DFT results

Ga3BP4 [P-4m2] by MS0 → calculated minimum direct band gap 1.327 eV
intermetallic Co2Pd3Pt3 [Fmmm, #69] by PBEsol → cell volume per atom 13.9 A^3/atom
In4BSb5 [Imm2, #44], (001)-plane biaxial strain: +0.5% by r²SCAN+D4+SOC → mean density of states in a window of roughly ±0.2 eV centred on E_F 0.040 states/eV per atom, E_strained − E_unstrained 0.348 meV per atom, avg. in-plane stress (+ = tension) 0.366 GPa
titanium zirconium tungsten carbide (Ti2Zr3WC3) [P3m1, #156], at the lattice parameters of Ti2Ta3WC3 by HSE06 → calculated VBM–CBM gap 0.00 eV
molybdenum diphosphide [Cmc2_1, #36], uniaxial [100] strain of -1% by PBEsol (remark: without LO-TO splitting) → highest optical phonon frequency at Γ 529 cm⁻¹
1T-zirconium ditelluride by HSEsol → mean density of states in a window of roughly ±0.2 eV centred on E_F 0.152 states/eV per atom, ⟨v_F⟩ 3.893 10⁵ m/s
yttrium nickel telluride (Y2Ni2Te) [P-6m2, #187] by PBEsol → incompressibility 86 GPa
palladium germanide (Pd5Ge) [C2/m, #12], at the lattice parameters of Ni5Ge by MACE-MPA-0 (machine-learned potential) (remark: without LO-TO splitting) → highest optical phonon frequency at Γ 399 cm⁻¹
Hg5MnSe2Te4 [P3m1, #156] by r²SCAN+rVV10 (remark: not the ground state) → cell volume per atom 32.2 A^3/atom
zirconium molybdenum nitride (ZrMoN) [P4/nmm, #129], pressurized to 16 GPa by HSE06 → lowest zone-center optical phonon frequency (negative if imaginary) 147.2 cm⁻¹
intermetallic TaCu3Zn2 [P4/mmm, #123] by OFR2 → mean density of states in a window of roughly ±0.2 eV centred on E_F 0.400 states/eV per atom
Pt4S2SeOTe4 [Cm, #8] by HSE12 → calculated VBM–CBM gap 0.00 eV
zirconium nitride iodide [P4/nmm, #129] by B3PW91 → calculated VBM–CBM gap 3.11 eV
Ca3AlGa2Si2NbO14 [C2, #5], uniaxial [100] strain of +0.5% by sX-LDA → calculated VBM–CBM gap 5.24 eV
cadmium mercury zinc selenide (CdHgZn2Se4) [P3m1, #156], pressurized to 2 GPa by Stillinger-Weber (force field) (remark: without LO-TO splitting) → highest optical phonon frequency at Γ 331 cm⁻¹
Al4As3Sb [Amm2] by PBEsol (remark: without LO-TO splitting) → highest optical phonon frequency at Γ 370 cm⁻¹
Sn3Pb3S2Se4 [C2, #5], (010)-plane biaxial strain: -0.5% by r2SCAN → E_strained − E_unstrained 0.417 meV per atom, avg. in-plane stress (+ = tension) -0.484 GPa
K2NaAs [F-43m] by HSEsol → calculated VBM–CBM gap 1.10 eV
Cs2SrSn2SeS3 [Cm, #8] by LDA (remark: doubtful: it includes the strain energy of another functional's geometry) → formation energy per atom -1.18 eV/atom
titanium tin selenide (TiSn2Se6) [R-3, #148] by r²SCAN+D3(BJ) (remark: doubtful: it relaxed to a cell whose proportions differ from the given one's by over 8%) → second-order elastic constant C33 26.05 GPa, second-order elastic constant C44 8.98 GPa, VRH Poisson's ratio 0.268
antimony(III) telluride [Fdd2, #43] by PBEsol (remark: doubtful: the gap is so narrow that the bands may be inverted) → conduction-band effective mass 0.13 m_0
GeSi4 [I-4m2, #119], pressurized to 1.5 GPa by HSE06 → calculated VBM–CBM gap 1.03 eV; vs expt.: Si0.8Ge0.2 (alloy, amorphous): optical gap = 1.62 eV (film, hydrogenated (a-Si1-xGex:H), glow discharge)
titanium vanadium molybdenum carbide (Ti6VMoC4) [R3m, #160] by SevenNet-l3i5 (machine-learned potential) → lowest zone-center optical phonon frequency (negative if imaginary) 160.0 cm⁻¹
Ga6PAs5 [P3m1] by PBEsol → second-order elastic constant C13 29.67 GPa, second-order elastic constant C33 160.5 GPa, second-order elastic constant C44 35.85 GPa, VRH Poisson's ratio 0.244, Vickers hardness (empirical model) 6.684 GPa, longitudinal wave velocity of the polycrystalline aggregate 5.045 km/s